Relaxed structures from a DFT study of these cases:
- a (110) superlattice of perovskite BaTiO3 and BaSnO3; 1 and 1 cation planes in turn, stress-free
- perovskite BaSnO3; stress-free

They can include metastable forms, forms that only their symmetry keeps from distorting, and reference structures, such as a clean host or a free molecule. Many lattices were held, and may come from another functional. Learned potentials proposed many of the starting structures, and made any amorphous part.

A crystal, started in the perovskite structure (Ba2SnTiO6), loosely relaxed in PBEsol with the lattice free:
{"group": "P4/nmm", "origin": 2, "cell": {"a": 8.061, "c": 4.115}, "sites": [["Ba", "4d", 0, 0, 0], ["O", "2a", 0.25, 0.75, 0], ["O", "2c", 0.25, 0.25, 0.9747], ["O", "8i", 0.0069, 0.25, 0.4927], ["Sn", "2b", 0.25, 0.75, 0.5], ["Ti", "2c", 0.25, 0.25, 0.5323]]}

A crystal, started in the perovskite structure (Ba2SnTiO6), relaxed in PBEsol with the lattice free:
{"group": "P4mm", "cell": {"a": 5.699, "c": 4.119}, "sites": [["Ba", "2c", 0, 0.5, 0.011], ["O", "1a", 0, 0, 0.9794], ["O", "1b", 0.5, 0.5, 0.0007], ["O", "4d", 0.2431, 0.2431, 0.4961], ["Sn", "1b", 0.5, 0.5, 0.5022], ["Ti", "1a", 0, 0, 0.5387]]}

A crystal, started in the perovskite structure (Ba2SnTiO6), relaxed in r2SCAN+rVV10 with the lattice free:
{"group": "P4mm", "cell": {"a": 5.71, "c": 4.121}, "sites": [["Ba", "2c", 0, 0.5, 0.0098], ["O", "1a", 0, 0, 0.9787], ["O", "1b", 0.5, 0.5, 0.0008], ["O", "4d", 0.2436, 0.2436, 0.497], ["Sn", "1b", 0.5, 0.5, 0.5021], ["Ti", "1a", 0, 0, 0.5381]]}

A crystal, started in the perovskite structure (Ba2SnTiO6), relaxed in LDA with the lattice free:
{"group": "P4mm", "cell": {"a": 5.654, "c": 4.068}, "sites": [["Ba", "2c", 0, 0.5, 0.0097], ["O", "1a", 0, 0, 0.9832], ["O", "1b", 0.5, 0.5, 0.0007], ["O", "4d", 0.2431, 0.2431, 0.4968], ["Sn", "1b", 0.5, 0.5, 0.5018], ["Ti", "1a", 0, 0, 0.5351]]}
